First-principles data

| Crystal | Space group | System | Method | Remark | Result |
|---|---|---|---|---|---|
| HfS2 (P-3m1) with Re on 11.1% of the Hf sites (1.7×10²¹ cm⁻³) | - | bulk layered crystal, periodic array of neutral dopants, at the undoped r2SCAN+rVV10 lattice, no spin-orbit coupling | LAK on r²SCAN+rVV10 geometries | not checked against measurements | percentage contribution of rhenium to the conduction band minimum (CBM) 17 %; minority-spin CBM minus majority-spin CBM -0.334 eV |
| amorphous gallium-zinc oxide (1:2 Ga:Zn) | - | Zn atom (neighbours O at 1.88 and 1.93 Å; H at 1.74 Å; nearest metal Ga at 2.55 Å; 1.55 Å from the defect) at an O vacancy holding one H (charge 0; as H on metal; the missing O was bonded to 2 Ga and 1 Zn; nearest metals Zn at 1.6 Å, Ga at 1.9 Å, Ga at 2.1 Å, Zn at 3.1 Å and Zn at 3.5 Å) | LAK on r²SCAN geometries | not checked against measurements; a learned potential made the glass; the isotropic part lacks core polarization; this form is never the stable one in HSE06 | isotropic ⁶⁷Zn hyperfine coupling constant 43.3 MHz; smallest-magnitude principal component of the zinc-67 hyperfine interaction 29.6 MHz; intermediate-magnitude principal value of the ⁶⁷Zn hyperfine tensor 31.0 MHz; zinc-67 principal hyperfine parameter A of largest magnitude 69.2 MHz |
| alpha-aluminium oxide | - | C_Al-Hf_Al associate, net charge +2 e | DFT (r2SCAN) | such values missed their lab check, which had only other elements | average change in aluminum 2p binding energy from its perfect-crystal value for 2 atoms 3.2 Å from the defect center (initial-state approximation) 0.38 eV; average change in aluminum 2p binding energy from its perfect-crystal value for 3 atoms 3.8 Å from the defect center (initial-state approximation) 0.98 eV |
| cubic diamond (carbon) | - | Be_C-O_C associate, total spin moment of 1 μB in the +1 charge state and 0 μB in the 0 charge state | hybrid DFT (HSE06) | from an extrapolated curve; such barriers missed their lab check, and real ones can be far lower | classical thermal barrier for hole capture from the 1D configuration-coordinate model, starting charge state 0 0.01 eV |
| aqueous oxidation of the Si-As bond of SiH2(OH)-AsH2 (a cluster model of arsenic-doped silicon) by peracetic acid with HF | - | multi-step oxidation pathway, 3 extra explicit waters, 1 mol L⁻¹ pre-associated etchant | PBE0-D3(BJ)/SMD//B3LYP-D4 | this method missed its lab check | free energy of activation ΔG_act (25 °C, max. rise from reactants or any prior minimum) 71.3 kJ mol⁻¹; log₁₀(k_TST/s⁻¹) per bond (25 °C, [preassociated etchant] = 1 M) 0.3 |
| SiH4/NiSi2(111) (Si termination, CO precoverage 7.8 nm⁻²) | - | cell cross-section 1.15 nm^2 | rev-vdW-DF2 | the surface itself rearranges; the layer rearranges into a lower form than its reference; an adsorbed state may be short-lived; the layer has a lower arrangement that the search missed; the layer is metastable | longest Si–H bond in the adsorbed species 1.50 angstrom |
| amorphous WO3 network | - | reaction W-O + HF → W-F + H-O of one molecule with one W-O bond, at one 1.71 Å bond picked for a low transition state, with the attacked W bonded to 5 O, and the leaving O to 1 W | transition-state theory on r²SCAN+rVV10 | not checked against measurements; a learned potential made the glass; its cells are open ones, with large voids; may be several orders of magnitude too high; the search is unsure in glasses with a metal; rough, as the saddle's unstable mode wasn't resolved; the attacked bond doesn't fully break; a higher saddle may lie on the way; no tunnelling or back reaction | log10(k/s⁻¹) at 25 °C, with the molecule already next to the bond 10.9; log10 of the reaction rate per bond in s⁻¹ at 25 °C, in equilibrium with the gas at 1 bar 10.9 |
| amorphous Ga2O3 | - | Ga atom (neighbours O at 1.82, 1.85, 1.88 and 1.97 Å; nearest metal Ga at 2.82 Å; 2.32 Å from the defect) at an O vacancy (charge +2; the missing O was bonded to 4 Ga; nearest metals Ga at 2.1 Å, Ga at 2.1 Å, Ga at 2.3 Å, Ga at 2.4 Å and Ga at 3.1 Å) | HSE06 on r²SCAN geometries | such values missed their lab check; a learned potential made the glass | quadrupole interaction constant C_Q of the ⁷¹Ga nucleus 41.2 MHz; η_Q 0.56 |
| β-Si3N4(0001) with NH2 and NH coverages of 6.0 and 6.0 nm⁻² | - | band of the wag of BH2 bonded to B and N (the lower in wavenumber of 2 such; 2 modes per cell) at the reacting site after the step N-H* + B2H6 → N-B2H5* + H2, supercell cross-section 1.5 nm² | DFT-PBEsol | not checked against measurements; the product may have lower forms | infrared intensity per cell for polarization perpendicular to the surface 0.8 km/mol |
| HZO | Pc, monoclinic | Ti_Hf-Y_Zr associate, polar orthorhombic phase, Hf and Zr in alternate (001) planes, charge 0, spin 1/2, about C1 symmetry, nucleus: Zr with 7 O at 1.98 to 2.29 Å, 3.15 Å from the atom with the most spin | hybrid DFT (HSE06) | a lower, rearranged state exists | spin density integrated over the atom's Voronoi cell -0.006 electrons; s-projected spin magnetization within the atom's PAW sphere -0.001 electrons; d-orbital spin population in the atom's PAW sphere -0.004 electrons |
| amorphous In-Ga-Zn oxide (In:Ga:Zn = 4:2:3) | - | O atom (of those within 4 Å) whose 1s level changes most at an O vacancy (charge +2) | r²SCAN with a full core hole | such values missed their lab check; a learned potential made the glass; some sites aren't minima in HSE06; some sites include a lasting rearrangement of the glass | mean O K-edge absorption threshold energy over the 3 sites coordinated to 3 In and 1 Zn (defined at 0.25 Mb, 1 eV broadening, energy axis calibrated on the measured ZnO peak) 530.93 eV; center of gravity of the O K-edge absorption from 528 to 548 eV (mean of 24 sites, 1 eV broadening, energy scale calibrated to the measured ZnO peak) 538.41 eV; min E_centroid across 24 sites for O K-edge XAS (528–548 eV, 1 eV broadening, calibrated on the measured ZnO peak) 537.91 eV; spectral centre of mass of the O K-edge absorption (528 to 548 eV, 1 eV smearing, calibrated using the measured peak of ZnO, maximum among 24 sites) 539.00 eV; 1-sigma spread of the intensity-weighted mean energy of the O K-edge absorption over 24 sites 0.28 eV; O K-edge XAS centroid (528–548 eV, 1 eV broadening, calibrated to the measured ZnO peak, averaged over the 5 O sites bonded to 2 In, 1 Ga and 1 Zn) 538.53 eV |
| polar o-Hf0.75Zr0.25O2 with 3.12% of the cations replaced by Ca and 1.56% of the O sites left vacant as compensation | - | fully relaxed at zero stress, one Hf23Zr8CaO63 special quasirandom structure, uniform switching path that exchanges the polar and spacer layers | r²SCAN+rVV10 | not checked against measurements | E_reversed − E_initial (dopants fixed in place) 18.5 meV per formula unit; switched charge density along c divided by two (P_s) 49.5 μC/cm2 |
| m-zirconium oxide | - | Cl_O-Sc_Zr associate, charge +1, spin 1/2, on the O site with 3 Zr at a mean 2.09 Å, about C1 symmetry, nucleus: O with 3 Zr at 2.04 to 2.17 Å, 2.65 Å from the atom with the most spin | r²SCAN on HSE06 geometries | this charge is never the stable one | ¹⁷O quadrupolar coupling constant C_Q -1.00 MHz; spin density integrated over the atom's Voronoi cell 0.063 electrons |
| silicon | - | Bi_Si-Si_i associate, total magnetic moment 1 μB for q = +2 and 0 μB for q = +1, metastable configuration at q = +2 | DFT (r2SCAN) | one charge is never the lowest (negative U); the pair isn't bound at some charges | mass-weighted lattice relaxation ΔQ between the +2 and +1 charge states 8.00 amu^½ Å; maximum atomic displacement between charge states +2 and +1 1.18 angstrom |
| a single In adatom on Ta(100) | - | - | r²SCAN+rVV10 | - | shortest distance to an Ta atom at the transition state of the lowest-barrier hop 2.81 angstrom; vertical distance above the clean surface's outermost atom at the saddle of the minimum-barrier hop 2.09 angstrom; Bader charge at the saddle point of the lowest-barrier hop -0.20 e; magnitude of the adatom's Hirshfeld magnetic moment (spin only) at the easiest hop's transition state 0.00 μB |
| ZrBr2 adsorbed on Al-terminated D023-ZrAl3(110) | - | - | rev-vdW-DF2 | - | minimum adsorbate–surface Zr–Al distance 2.79 angstrom; minimum adsorbate–surface Br–Al distance 2.84 angstrom; longest Zr–Br bond in the adsorbed species 2.60 angstrom |
| cubic titanium mononitride | Fm-3m, cubic | In_N, rich limits from the elemental reference phases or the onset of spontaneous vacancy formation, neglecting secondary compound phases | optB86b-vdW on r²SCAN geometries | not checked against measurements | In impurity formation energy in the Ti-rich limit, referenced to bulk In 8.17 eV; In impurity formation energy in the N-rich limit, referenced to bulk In 10.69 eV |
| B-substituted In2O3 (Ia-3, 3.12% of In atoms replaced, dopant density 9.5×10²⁰ cm⁻³) | - | ordered neutral dopants, site CN = 6 (O neighbors), undoped-host lattice (r2SCAN), site sym. 1, w/o SOC | LAK on r²SCAN geometries | not checked against measurements; another form is close in energy, and other methods may prefer it | impurity potential seen by electrons 1.21 eV from E_C at a crystal momentum transfer of 0.62 Å⁻¹ (rms matrix element × V_cell) 74 eV Å³ |
| an extra Nb atom in hydrogenated amorphous silicon carbonitride (SiCN:H) with 39% H | - | charge +1, Fermi level at mid-gap, mean over cells' lowest sites | r²SCAN+rVV10 on r²SCAN geometries | not checked against measurements; the glass is a bond-switching model | dissolution energy relative to bulk Nb 2.50 eV; solution energy relative to an isolated Nb atom -4.26 eV |
| a 5-layer stack of InSe in AbbA BccB CaaC BccB AbbA stacking | - | sites lettered from the bottom, anions in capitals | optB86b-vdW | not checked against measurements | cell parameter a (kept at the isolated-layer value) 4.022 angstrom; change in electrostatic potential from the bottom vacuum to the top vacuum 0.0 mV; out-of-plane 2D polarization (positive upward) 0.000 pC/m |
| amorphous In-Ga-Zn oxide (In:Ga:Zn = 2:3:1) | - | Ga atom (bonded to 5 O; 3.65 Å from the defect) at an O vacancy holding two H (charge +2; as one H on metal and a hydroxyl; the missing O was bonded to 1 In, 2 Ga and 1 Zn; nearest metals Ga at 1.8 Å, Ga at 2.3 Å, In at 2.4 Å, Zn at 2.8 Å and Ga at 3.4 Å) | LAK on r²SCAN geometries | such values missed their lab check; a learned potential made the glass | quadrupole interaction constant C_Q of the ⁷¹Ga nucleus 10.0 MHz |
| P42/nmc tetragonal ZrO2 containing 3.12% scandium and 3.12% vanadium on the metal sites | - | σ = 0, single SQS configuration, Zr30ScVO64 | DFT (LDA) | the same calculation in r2SCAN+rVV10 missed its lab check | energy relative to the polar orthorhombic Pca2_1 phase -12.6 meV per formula unit |
| SiF4* scission to SiF3* + F* on Si-terminated PtSi (011) (axis convention b < a < c) precovered by 10.1 Si nm⁻² | - | cell cross-section 1.58 nm^2 | rev-vdW-DF2 | this method missed its lab check on clean surfaces' barriers; the clean surface was searched harder than the layer | change in apparent activation energy relative to the clean surface, both measured from the gas phase -0.06 eV |
| the reaction Ru(dmbd)(CO)3* → Ru(dmbd)(CO)2* + CO* on Al-terminated RuAl(100) precovered with 1.9 CH3CH(CH2)CH3 per nm² | - | 1.61 nm² cell, dmbd: 2,3-dimethylbutadiene | optB88-vdW//rev-vdW-DF2 | the same calculation in rev-vdW-DF2 missed its lab check on clean surfaces' barriers; the saddle has no imaginary mode on a rigid slab; any barrier to entering the layer is left out | transition-state energy relative to the gas-phase reactant -1.11 eV |
| anatase titania | - | Mg_Ti-H_i associate, charge 0, spin 1/2, about Cs symmetry, nucleus: O with 2 Ti at 2.06 Å and 1 Mg at 2.18 Å, with the most spin | hybrid DFT (HSE06) | this charge is never the stable one | ¹⁷O HFC principal value A_ii (lowest in magnitude) 80.7 MHz; intermediate-magnitude principal value of the ¹⁷O hyperfine tensor 82.6 MHz; oxygen-17 hyperfine interaction tensor eigenvalue farthest from zero -310 MHz; core-polarisation term of the isotropic ¹⁷O HFCC 112 MHz |
| 4H-silicon carbide | P63mc, hexagonal | As_Si-F_C associate, 4H polytype, charge 0, C1 symmetry, atom: the defect's F, with 2 Si as neighbours | PBEsol at r²SCAN's lattice | - | largest wavenumber from the one-atom partial Hessian (rest of the lattice frozen) 625 cm-1 |
| surface reaction CH3OH(ad) → CH3O(ad) + H(ad) on ethylbenzene-modified Mo(321) (1.2 molecules nm⁻²) | - | 1.67 nm² cell, PhEt: ethylbenzene | RPBE//rev-vdW-DF2 | any barrier to entering the layer is left out | transition-state energy relative to the gas-phase reactant 0.11 eV |
| 2H-phase MoSe2 (P63/mmc) with 2.08% C-for-Se substitution (dopant concentration 6.7×10²⁰ cm⁻³) | - | neutral dopants periodically arranged in the layered bulk, cell fixed to the undoped r2SCAN+rVV10 one, spin-orbit interaction omitted | LAK on r²SCAN+rVV10 geometries | not checked against measurements | separation above the conduction band edge of the valley at 0.25 of the way from K to H, undoped host 0.172 eV; doping-induced change in the energy of the electron valley at 0.25 along the K→H line above the conduction band edge -0.024 eV; E_v − E_v,K (undoped host) 0.313 eV; doping-induced change in the K valence valley depth beneath the valence band top -0.140 eV |
| water-solvated [Ge(C9H6NO)(OH)3] complex | - | trigonal bipyramidal, singlet, ligand bound by 1 phenolic O and 1 ring N; ligand, in any protonation state: 8-hydroxyquinolinate | ωB97M-V/SMD//B3LYP-D4 with 12 explicit outer waters | - | total IAO charge of the explicit outer hydration shell -0.07 e |
| ferroelectric o-phase (Pca21) Hf0.5Zr0.5O2 (001) layer between two grounded Mo (110) contacts | - | 8 cation planes, ordered alloy, bcc Mo strained to fit the film, single-domain abrupt model, P vs cubic fluorite, top-interface electrode layer of Ti instead of Mo | r²SCAN+rVV10 | not checked against measurements; a band edge is near the Fermi level in r2SCAN+rVV10, so carriers may spill into the film; electrons in the film probably pin an interface's barrier; such voltages were far off in lab checks, mostly with the wrong sign | top-minus-bottom electron barrier asymmetry at D = 0, expressed as a voltage -0.92 V |
| F-covered α-cristobalite SiO2(101), 4.9 F per nm² | - | ligand transfer F* + Si(CH3)3(OCH3) → OCH3* + SiF(CH3)3, which hands OCH3 to a top Si atom (originally bonded to 3 O and 1 F), 1.63 nm^2 surface supercell | rev-vdW-DF2//r²SCAN+rVV10 | not checked against measurements | E_ads before reaction (negative = bound) -0.38 eV; reaction energy ΔE = E(separated products) − E(separated reactants) -0.27 eV; energy of reaction from the isolated reactants to the adsorbed products, without desorption -0.54 eV; E_des of the gaseous product 0.26 eV |
| P21/c monoclinic phase of Hf0.5Zr0.5O2 with Sc dopants on 9.38% of cation sites and V co-dopants on 9.38% | - | σ = 0, single SQS configuration, Hf13Zr13Sc3V3O64 | r²SCAN+rVV10 | not checked against measurements | VRH bulk modulus 187 GPa; Hill-averaged shear modulus 83 GPa |